Computed values

r2SCAN with spin–orbit coupling predicts that RuBi4I2 [I4/m] (remark: The undoped crystal's own electrons and holes change the coefficient by 10 μV/K or more up to 10¹⁹ per cm³ at 600 K and up to 10²⁰ at 900 K, and the second set's often at heavier doping and lower temperature too. Those values, of which some even have their sign reversed, hang on the gap, and on giving electrons and holes the same relaxation time. r2SCAN usually makes a gap too narrow. HSE06 gives these bands a gap of 0.83 eV) has a Seebeck coefficient S (undoped, DOS scattering, 300 K) of -985 μV K⁻¹.